ZrAl2Si [No. 119]
functional: DFT (r2SCAN)
unscreened Drude plasma frequency ħω_p: 2.75 eV
lowest unscreened intraband plasma energy over electric-field directions: 2.13 eV
lowest plasmon energy: 17.35 eV
opaque-surface solar absorptance α_sol: 45 %
light transmittance τ_v of a 10 nm layer: 16 %
spectral width of the indefinite-permittivity range: 0.00 eV

Tl3Bi2MnTe6 [C2/m]
functional: r²SCAN+rVV10
magnetic moment: 0.35 μ_B/atom

Sr2AuZn4Si3 [No. 115]
functional: DFT (r2SCAN)
reflection dip wavelength λ_dip: 730 nm
dip reflectance: 41 %

GeB2S4 [Cccm]
functional: DFT (r2SCAN)
V/N: 17.0 Å3/atom

Cs3Rh2O4 [No. 63]
functional: DFT (r2SCAN)
V_zz at the Rh nucleus: -6.63 ×10²¹ V/m²
η_Q(Rh): 0.34

K2CdAu4S4 [No. 72]
functional: r²SCAN with spin–orbit coupling
valence-band spin splitting: 0.00 meV
VB spin-splitting coefficient α: 0.00 eV Å
conduction-band spin splitting: 0.00 meV
CB spin-splitting coefficient α: 0.00 eV Å

LiHg2GaS4 [No. 121]
functional: r²SCAN shifted to the HSE06 gap
static refractive index n(0): 2.45
electronic contribution to the dielectric constant: 6.00
refractive index at a wavelength of 589 nm: 2.75
Δn (long-wavelength limit): 0.019
589 nm birefringence: 0.040
direct absorption edge (α = 1 μm⁻¹): 2.01 eV

ZnVSiO5 [P-1]
functional: r²SCAN+U shifted to the HSE06 gap
static refractive index n(0): 2.03
electronic contribution to the dielectric constant: 4.13
refractive index at a wavelength of 589 nm: 2.12
Δn (long-wavelength limit): 0.267
589 nm birefringence: 0.345
Abbe's number: 13